Crystal; Theory; Result
Σ11(113) grain boundary in iridium with silicon replacing the host atom at the most spacious site; PET-MAD (a learned potential); "grain boundary segregation energy per defect -0.0280 eV; EGB 0.419 J/m²; grain boundary excess volume 1.22 angstrom"
As hopping along Si²⁺-O-Sn(for Si³⁺) at a Si(110)/SiO2 interface, model A (across 30: Si-O-Si 151°) at +0.7% strain; PET-MAD (a learned potential); "formation energy with the atom's chemical potential taken in crystalline Si 4.56 eV; E_final − E_initial for the jump -1.67 eV"
the insertion of CCl(OCH3) into H3Ge-PH2; OrbMol (a learned potential, on PBE0 structures); "complex binding energy 9.50 kJ mol⁻¹; ΔE‡_ins 77.68 kJ mol⁻¹; product energy relative to separated reactants -158.86 kJ mol⁻¹"
Si hopping along Si¹⁺-O-Si³⁺ at a Si(110)/SiO2 interface, model C (across 29: Si-O-Si 144°) at +3.2% strain; HSE06 (VASP, on relaxed structures); "formation energy with the atom's chemical potential taken in crystalline Si 2.29 eV; E_final − E_initial for the jump 0.870 eV"
As_Si at the a-Ti₀.₆₂Si₀.₃₈/Si contact (sample 2, plane 2, site 4, neighbours: 1 Ti, 4 Si); HSE06 + spin-orbit coupling; "energy of segregation from the bulk -0.432 eV; ΔSBH for electrons 0.00935 eV"
Σ11(113) Ir GB in a 2-fold simulation cell with solute O inserted into interstitial void 1; PET-MAD (a learned potential); "grain boundary segregation energy per defect -0.525 eV; EGB 0.109 J/m²; grain boundary excess volume 0.484 angstrom"
antimony impurity occupying silicon site 1 in plane 3, surrounded by 4 Si, at an amorphous Ni₀.₅₀Si₀.₅₀ contact on silicon (sample 3); HSE06 + spin-orbit coupling (our DFT code); "energy of segregation from the bulk -0.761 eV; ΔSBH for electrons -0.930 eV"
O hopping along NH(for O)-Si⁴⁺-CH2(for O) in amorphous SiO2, model D (around 18: Si-O-Si 116° and 148°); HSE; "E_final − E_initial for the jump -1.22 eV; migration energy barrier 3.84 eV"
P_Si at the a-Ni₀.₅₀Si₀.₅₀/Si contact (sample 2, plane 1, site 4, neighbours: 3 Ni, 3 Si); r2SCAN (VASP, relaxed); "energy of segregation from the bulk -0.636 eV; ΔSBH for electrons -0.199 eV; change in volume relative to the undoped structure -0.973 Å3"
Ga for Si in plane 3 (site 1, with 4 Si as neighbours) at a contact of amorphous Ti0.50Si0.50 on Si, sample 17; HSE06 + spin-orbit coupling; "energy of segregation from the bulk -0.607 eV; ΔSBH for electrons 0.456 eV"
insertion of AlI into the H₃Ge–SH bond; OrbMol (a learned potential, on PBE0 structures); "complex binding energy 28.44 kJ mol⁻¹; ΔE‡_ins 73.00 kJ mol⁻¹; product energy relative to separated reactants -149.68 kJ mol⁻¹"
O hopping along CH2(for O)-Ge(for Si⁴⁺)-O in amorphous SiO2, model B (around 1: Si-O-Si 117° and 130°) at -2.1% strain; PET-MAD (a learned potential); "E_final − E_initial for the jump 3.13 eV; migration energy barrier 4.36 eV"